Calculated properties

Crystal & Symmetry & Functional & Result \\
\hline
Sr2Cu3O5 & Cmmm & DFT (r2SCAN) & bulk elastic modulus 116 GPa \\
TlNi$_4$BaAs$_4$ & Cmmm, no. 65 & DFT (r2SCAN) & heat of formation -0.49 eV atom⁻¹ \\
In$_5$AgSe$_8$ & P$\bar{4}$2m, no. 111 & r2SCAN+rVV10 & heat of formation -0.62 eV atom⁻¹ \\
AlGaAg$_2$Se$_4$ & I$\bar{4}$, no. 82 & G0W0 with spin-orbit coupling & calculated band gap E$_g$ 2.01 eV \\